Computed values

At the transition-state theory on HSE06-D3(BJ)//r2SCAN+rVV10 level, the etch step H2O2(g) → H2O (near the surface, with no covalent bond to it) + O (on the site's neighbour Ge and a further Ge), with the surface's Ge-Ge parted (the first reaction of H2O2 near the Si-Ge back bond of (*Ge)(*GeH)(*Si)SiH) on (2×1)-reconstructed Si0.5Ge0.5(100) surface with each dimer atom terminated by one hydrogen atom (near the site: one Ge that starts bonded to Si at 2.40, Ge at 2.43, Ge at 2.45 and Ge at 2.45 Å, 1.22 nm² cell) (remark: r2SCAN+rVV10 missed its lab check on barriers; another bond may react more easily; one random arrangement of the alloy) shows a log10 of the reaction rate per free site in s⁻¹ from the gas phase at 1 Torr and 25 °C of -12.2, a log10 of the reaction rate per free site in s⁻¹ from the gas phase at 1 Torr and 250 °C of -5.6, a log10 of the reaction rate per free site in s⁻¹ from the gas phase at 1 Torr and 600 °C of -1.9, a log₁₀ of the surface reaction rate constant k (s⁻¹) from the adsorbed state at 25 °C of -6.5, a log₁₀ of the surface reaction rate constant k (s⁻¹) from the adsorbed state at 250 °C of 1.7 and a log₁₀ of the surface reaction rate constant k (s⁻¹) from the adsorbed state at 600 °C of 6.1. At the transition-state theory on ωB97M-V//r2SCAN+rVV10 level, the ligand transfer O* + SOF2 → O-SOF* + F*, which hands F to a top Zn atom (originally bonded to 3 O) on bare wurtzite ZnO(10-10) (1.34 nm² cell) (remark: not checked against measurements) shows a log10 of the reaction rate per free site (s⁻¹) from the gas at 1 Torr and 150 °C of 3.6, a log10 of the reaction rate per free site (s⁻¹) from the gas at 1 Torr and 250 °C of 3.0, a log10 of the reaction rate per free site (s⁻¹) from the gas at 1 Torr and 350 °C of 2.6, a log10 k (k in s⁻¹) at 150 °C, starting from the adsorbed state of 5.4, a log10 k (k in s⁻¹) at 250 °C, starting from the adsorbed state of 6.6 and a log10 k (k in s⁻¹) at 350 °C, starting from the adsorbed state of 7.5. According to transition-state theory on HSE06-D3(BJ)//r2SCAN+rVV10, the reaction O-SnMe3* + H2O → O-SnMe2(OH)* + CH4 (co-reactant's ligand exchange; following O-H* + SnMe4 → O-SnMe3* + CH4; the grafted Sn is bonded to one O of the surface) on hydroxylated bixbyite In2O3(111) surface with a bridging OH density of 3.4 nm⁻² (1.78 nm² surface cell) (remark: r2SCAN+rVV10 missed its lab check on barriers; a higher saddle may lie on the way; the barrier may be largely the molecule's release from another site) has a log10 of the reaction rate per free site in s⁻¹ from the gas at 1 Torr and 200 °C of -6.3, a log10 of the reaction rate per free site in s⁻¹ from the gas at 1 Torr and 300 °C of -5.1, a log10 of the reaction rate per free site in s⁻¹ from the gas at 1 Torr and 400 °C of -4.2, a log10 k (s⁻¹) for barrier crossing from the adsorbed state, 100 °C of -9.7, a log10 k (s⁻¹) for barrier crossing from the adsorbed state, 200 °C of -5.1 and a log10 k (s⁻¹) for barrier crossing from the adsorbed state, 300 °C of -2.1. According to transition-state theory on HSE06-D3(BJ)//r2SCAN+rVV10, the reaction O-Si(OEt)3* + O3 → O-Si(OEt)2(OCHMe-OOOH)* (oxidant's insertion; following O-H* + Si(OEt)4 → O-Si(OEt)3* + EtOH; the grafted Si is bonded to one O of the surface) on α-cristobalite SiO2(101) with 4.9 single silanols per nm² (1.63 nm² cell) (remark: not checked against measurements; one determinant describes ozone poorly) has a log10 of the reaction rate per free site in s⁻¹ from the gas at 1 Torr and 100 °C of -2.1, a log10 of the reaction rate per free site in s⁻¹ from the gas at 1 Torr and 200 °C of -1.1, a log10 of the reaction rate per free site in s⁻¹ from the gas at 1 Torr and 300 °C of -0.5, a log10 of the reaction rate per free site in s⁻¹ from the gas at 1 Torr and 400 °C of 0.0, a log10 k (s⁻¹) for barrier crossing from the adsorbed state, 100 °C of 4.9 and a log10 k (s⁻¹) for barrier crossing from the adsorbed state, 200 °C of 6.3.